- AgAl (space group P$\bar{6}$m2), [0001] axis strained uniaxially by +2.4%: PBE strain averaged over the two transverse directions -0.679 %
- Ge$_2$V$_2$Te$_5$ (space group P$\bar{3}$m1), P$\bar{3}$m1 ordering, 0% unlike pairs: vdW-DF-C09 magnetization M 0.56 μ_B/atom
- Co$_2$NiAl (space group I4/mmm), applied [100]–[001] shear of +2.25%: PBEsol magnetization M 0.69 μ_B/atom
- Ni$_4$GeSi (space group Pmn2$_1$), [010] axis strained uniaxially by +1%: PBE density of states within about 0.4 eV of the Fermi energy 0.435 states/eV per atom